Computed values

Bi5AsSb2Se4Te8 [Pm, no. 6]
functional: HSE06+D3
remark: doubtful: the cells may differ in a second way, such as a distortion that only some of them made, so their differences needn't come from the stated change
excess enthalpy over a mechanical mixture of R3m Bi3SbSe2Te4 and R3m As3SbSe2Te4: 9.048 meV/atom